When Fe substituting for Co in Co2HfSi2 [I4/mmm] (25% Fe) is calculated with PBEsol, the density of states within about 0.4 eV of the Fermi level is 0.581 states/eV per atom.

When Zr substituting for Sc in ScNb3Re2 [Cm] (1 in 6) is calculated with PBE, the density of states within about 0.4 eV of the Fermi level is 0.585 states/eV per atom.